{"formula": "single Br atom inserted into amorphous Ta2N", "case": "mean over cells, without zero-point energy", "xc": "r2SCAN", "remark": "not checked against measurements; a cell of the glass isn't fully settled; the settled glass's own saddles weren't calculated, which makes the barrier unsure; an unconverged hop may be higher; for H in metallic glasses such barriers are mostly above the measured ones; a learned potential made the glass", "per-atom permeation barrier relative to gaseous Br2 [eV]": 4.45}
{"formula": "single O atom inserted into amorphous NbN", "case": "in one cell, at the highest saddle of the easiest endless path, with nearby atoms Nb 1.97, Nb 2.06, Nb 2.10, Nb 2.35 Å away, without zero-point energy", "xc": "PBEsol on rescaled r2SCAN geometries", "remark": "not checked against measurements; for H in metallic glasses such barriers are mostly above the measured ones; a learned potential made the glass", "activation energy for permeation per atom relative to triplet O2 gas [eV]": -0.89}
{"formula": "single C atom inserted into amorphous Ru37Ta37N26", "case": "in one cell, at the highest saddle of the easiest endless path, with nearby atoms Ru 1.86, Ru 1.87, Ta 2.10, Ru 2.18 Å away, without zero-point energy", "xc": "r2SCAN", "remark": "not checked against measurements; an unconverged hop may be higher; for H in metallic glasses such barriers are mostly above the measured ones; a learned potential made the glass", "permeation activation energy E_perm per atom, with bulk diamond as carbon reference [eV]": 1.92, "activation energy for diffusion [eV]": 2.15}